compound & space group & case & method & remark & result \\
\hline
Li3CuCl4 & R3m & - & HSE06 hybrid DFT & - & lattice constant a 3.872 Å; lattice parameter c 37.79 Å; density ρ 2.296 g/cm3; mean nearest-neighbour distance 2.364 Å; shortest nearest-neighbor distance 2.353 Å \\
YPtAg2 & I4/mmm & neutral Pt-on-Y antisite, 36-atom cell, from the pure elements & MS1 & doubtful: it includes the strain energy of another functional's geometry & defect formation enthalpy ΔH$_{f}$ 3.53 eV \\
YScVAsO8 & I-4m2 & - & GGA-PBEsol & - & E$_{form}$ -2.64 eV per atom \\
Rh$_{5}$Co$_{7}$ & P3m1, trigonal & substitutional silver impurity at the rhodium site (site 4 of 5), x_Ag = 20% & GGA-PBEsol & - & lattice constant a 2.606 Å; lattice parameter c 24.91 Å; avg. dopant–NN distance (12 neighbors) 2.673 Å; change in average atomic volume 1.888 % \\
LaInO$_{3}$ & P6$_{3}$/mmc, hexagonal & substitutional yttrium impurity at the lanthanum site, 1 of 6 replaced & evGW@r2SCAN & - & computed largest gap near E$_{F}$ 3.982 eV; computed energy gap between occupied and unoccupied states 3.982 eV \\
Y$_{2}$PtN$_{2}$ & I4/mmm, tetragonal & neutral nitrogen vacancy, 25-site supercell & r2SCAN+SOC & - & mean density of states in a window of roughly ±0.4 eV centred on E$_{F}$ 0.161 states/eV per atom \\
Hf$_{3}$ZrTi$_{2}$N$_{4}$ & Cm, monoclinic & - & GGA-PBEsol & - & reflectance at 589 nm 51.05 %; refractive index at 589 nm 2.761; extinction coefficient k at 589 nm 2.901; refractive index at 193 nm 2.002; extinction coefficient k at 193 nm 1.664 \\
Sn$_{4}$PtS$_{8}$Se$_{2}$ & Cm, monoclinic & nanosheet, 1L & rVV10 & - & cleaving energy 0.36 J/m2 \\